HSE06 on r2SCAN+rVV10 geometries run on m-Hf0.5Zr0.5O2 (011) slab in vacuum (P21/c, 8 cation layers), alternating Hf and Zr planes, 1 O adsorbed as peroxide on each surface per 38 Å² cell (remark: not checked against measurements; the k-mesh can miss a band edge) finished: electron affinity E_ea of the termination with the higher vacuum energy, using the bulk conduction band edge = 3.01 eV, EA (bulk band edge, lower-vacuum-level surface) = 2.85 eV